* ZnBaAsH (P3m1): HSE06 hybrid DFT calculated min. direct gap 2.04 eV
* Ni3Cs2Se4 (Fmmm): HSE06 hybrid DFT calculated min. direct gap 2.31 eV
* Au3Ag5S4 (R-3m): HSE06 hybrid DFT calculated min. direct gap 1.96 eV, calculated SOC-corrected band gap 1.87 eV
* GaTeBr (Pnnm): r²SCAN+D4 calculated min. direct gap 2.49 eV
* KNa2Au3H9 (I4/mmm): HSE06 hybrid DFT calculated min. direct gap 1.23 eV
* MgBr2 (Ibam): HSE06 hybrid DFT calculated min. direct gap 5.35 eV; vs experiment: MgBr2 (P-3m1): band gap = 8.2 eV
* Cs2AgSbTe4 (I-42m): HSE06 hybrid DFT calculated min. direct gap 1.08 eV
* PdPrSb (F-43m): r2SCAN meta-GGA (remark: 4f levels left out) calculated min. direct gap 1.15 eV
* NaAuS2O8 (P2_1/c): HSE06 hybrid DFT calculated min. direct gap 3.53 eV, calculated SOC-corrected band gap 3.58 eV
* ZrOSe (Pnma): r²SCAN+rVV10 calculated min. direct gap 2.08 eV
* SnHgK2Se4 (I-42m): HSE06 hybrid DFT calculated min. direct gap 2.47 eV
* YbClF (P4/nmm): HSE06 hybrid DFT calculated min. direct gap 3.25 eV